Calculated properties

According to r2SCAN+rVV10, the band of the bend of SiH bonded to three Si (4 modes per cell) at the reacting site after the step N-H* + MoO2Cl2 → N-MoO2Cl* + HCl on Si(100)-(2×1) with coadsorbed NH₂ and H (one pair per dimer, all NH₂ along one edge of the dimer row) (simulation cell of 1.2 nm²) (remark: the product may have lower forms) has a lowest harmonic frequency in the band of 606 cm-1, a highest harmonic frequency in the band of 636 cm-1, a harmonic IR band position for out-of-plane polarization of 607 cm-1 and a harmonic IR band position for light polarized parallel to the surface of 614 cm-1.
At the r2SCAN+rVV10 level, the band of the rock of NH2 bonded to Si (mixed with the motion of the slab's own bonds; Si-N stretch of NH2 bonded to Si; 9 modes per cell) on α-cristobalite SiO2(101) with 4.9 NH2 per nm² (1.6 nm² cell) (remark: such values missed their lab check in r2SCAN+rVV10; one of several forms of this termination) shows a lowest harmonic frequency in the band of 908 cm-1 and a highest harmonic frequency in the band of 923 cm-1.
According to r2SCAN+rVV10, the band of the antisymmetric Mo-F stretch of F bonded to Mo (mixed with the wag of NH2 bonded to Si; motion of the slab's own bonds; 5 modes per cell) at the reacting site before the step N-MoF5* + NH3 → N-MoF4(NH2)* + HF (earlier: MoF6 binds at N-H and loses F as HF; one surface proton had also moved) on β-Si3N4(0001) with 6.0 NH2 and 6.0 NH per nm² (1.5 nm² cell) (remark: such values missed their lab check in r2SCAN+rVV10; less sure, as it couples to atoms that were held) has a lowest harmonic frequency in the band of 526 cm-1, a highest harmonic frequency in the band of 617 cm-1, a harmonic IR band position for out-of-plane polarization of 570 cm-1 and a harmonic IR band position for light polarized parallel to the surface of 547 cm-1.